First-principles data

Within DFT-r2SCAN, Rb4U5O16Cl2 (P21/c) is found to have a ΔHf of -3.04 eV/atom. Within DFT-r2SCAN, TaVB4 (tantalum vanadium boride) (P6/mmm) is found to have a ΔHf of -0.73 eV/atom. intermetallic Mg4NiIr (P4/mmm) was studied in DFT-r2SCAN, where its ΔHf equals -0.21 eV/atom. BaPtAs2 (P2/m) was studied in r2SCAN+rVV10, where its ΔHf equals -0.97 eV/atom. CsNbSe3 (cesium niobium selenide) (Cmc21) was studied in r2SCAN+rVV10, where its ΔHf equals -1.17 eV/atom. Ca2Rh3Ir2B4 (calcium rhodium iridium boride) (Fmmm) was studied in DFT-r2SCAN, where its ΔHf equals -0.72 eV/atom. RaThSb2 (radium thorium antimonide) (R-3m) was studied in r2SCAN+rVV10, where its ΔHf equals -1.18 eV/atom. RbInSe2 (rubidium indium selenide) (C2/c) was studied in r2SCAN+rVV10, where its ΔHf equals -1.12 eV/atom. Within DFT-r2SCAN, Zr3BS2 (C2/m) is found to have a ΔHf of -1.51 eV/atom. Within r2SCAN+rVV10, C9H8INO2S (P-1) is found to have a ΔHf of -0.13 eV/atom. intermetallic Y16Mg3Ir4Al (R3m) was studied in DFT-r2SCAN, where its ΔHf equals -0.48 eV/atom. Within DFT-r2SCAN, Y5P4Se (C2/m) is found to have a ΔHf of -1.97 eV/atom. Within r2SCAN+rVV10, Rb8Au3OBr3 (R-3m) is found to have a ΔHf of -1.06 eV/atom. CaPt3B (calcium platinum boride) (P-6m2) was studied in DFT-r2SCAN, where its ΔHf equals -0.80 eV/atom. La6Mg5Sb (lanthanum magnesium antimonide) (Cmmm) was studied in DFT-r2SCAN, where its ΔHf equals -0.32 eV/atom. Bi3Se2S2 (C2/m) was studied in r2SCAN+rVV10, where its ΔHf equals -0.29 eV/atom. Within r2SCAN+rVV10, Sc5SbTe4 (I4/m) is found to have a ΔHf of -1.28 eV/atom. Within DFT-r2SCAN, Na3CaPu2S6 (sodium calcium plutonium sulfide) (C2/m) is found to have a ΔHf of -1.92 eV/atom. RbNaSO4 (P21/m) was studied in DFT-r2SCAN, where its ΔHf equals -1.99 eV/atom. Within DFT-r2SCAN, intermetallic HfNb5 (Cmmm) is found to have a ΔHf of 0.04 eV/atom. SrAs2S4 (P1) was studied in r2SCAN+rVV10, where its ΔHf equals -0.79 eV/atom. Within DFT-r2SCAN, Ti4NiAl11 (P4mm) is found to have a ΔHf of -0.43 eV/atom. KAu2UI8 (P-1) was studied in r2SCAN+rVV10, where its ΔHf equals -0.70 eV/atom. Y4AsSe3 (Cmmm) was studied in DFT-r2SCAN, where its ΔHf equals -2.00 eV/atom.